{"formula": "gaseous Nb(CH3N(CH3)NH)I4", "xc": "ωB97X-D3(BJ)", "electric dipole magnitude [D]": 7.42}
{"formula": "gaseous RhH(Me-amd)(SiHCl2)(CO)", "case": "Me-amd: N,N'-dimethylacetamidinate", "xc": "ωB97X-D3(BJ)", "electric dipole magnitude [D]": 3.89}
{"formula": "gaseous Mn(C7H11)(PMe3)(CO)2 (C7H11 has SMILES C=C(C)[CH-]C(=C)C)", "case": "from the crystal with space group Pnma, 4 formula units per primitive cell", "xc": "rev-vdW-DF2", "magnitude of the molecular dipole [D]": 3.87, "average Mn–C bond length [angstrom]": 2.047, "average Mn–P bond length [angstrom]": 2.215}
{"formula": "gaseous Y(HCOO)Cl2", "xc": "ωB97X-D3(BJ)", "electric dipole magnitude [D]": 3.21}
{"formula": "gaseous Rh(acac)(NH2)2(cod)", "case": "acac: acetylacetonate, cod: 1,5-cyclooctadiene", "xc": "ωB97X-D3(BJ)", "electric dipole magnitude [D]": 3.93}
{"formula": "gaseous Al(C14H23N2O2)(Me)2 (C14H23N2O2 has SMILES CC(C1=NC(C(C)C)CO1)=C1[N-]C(C(C)C)CO1)", "case": "from the crystal with space group P212121, 8 formula units per primitive cell", "xc": "rev-vdW-DF2", "magnitude of the molecular dipole [D]": 0.61, "average Al–N bond length [angstrom]": 1.920, "average Al–C bond length [angstrom]": 1.982}
{"formula": "gaseous MoH2Cl3", "xc": "ωB97X-D3(BJ)", "electric dipole magnitude [D]": 0.75}
{"formula": "gaseous InH2Cl", "xc": "ωB97X-D3(BJ)", "electric dipole magnitude [D]": 2.86}
{"formula": "gaseous Ru(C3H9O3P)4H2 (C3H9O3P has SMILES COP(OC)OC)", "case": "from the crystal with space group P-1, 6 formula units per primitive cell", "xc": "rev-vdW-DF2", "magnitude of the molecular dipole [D]": 1.16, "average Ru–P bond length [angstrom]": 2.277}
{"formula": "gaseous Hf(CH3CH2O)Cl3", "xc": "ωB97X-D3(BJ)", "electric dipole magnitude [D]": 3.64}
{"formula": "gaseous Ru(CH2CHCH2)(CH3)(cod)", "case": "cod: 1,5-cyclooctadiene", "xc": "ωB97X-D3(BJ)", "electric dipole magnitude [D]": 1.07}
{"formula": "gaseous Ir(CH3CH(CH3)O)(CO)3", "xc": "ωB97X-D3(BJ)", "electric dipole magnitude [D]": 0.52}